Simulation summary

[rMS-RPBEl] silver zinc aluminum telluride (Ag2ZnAlTe4) [I-4], substitutional tin impurity at the aluminum site, 1-in-4 replacement (remark: doubtful: it includes the strain energy of another functional's geometry): substitution energy E_sub = 0.33 eV
[PBEsol] In3AsSSe2 [Pmn2_1], substitutional antimony impurity at the arsenic site, 1-in-4 replacement: substitution energy E_sub = 0.51 eV
[r2SCAN] V2GaC MAX phase, substitutional silicon impurity at the gallium site, 1-in-8 replacement: substitution energy E_sub = 0.02 eV
[HSE06] AsS2 [P2_1], substitutional cobalt impurity at the sulfur site (site 3 of 8), 1-in-16 replacement (remark: doubtful: it includes the strain energy of another functional's geometry): substitution energy E_sub = 0.85 eV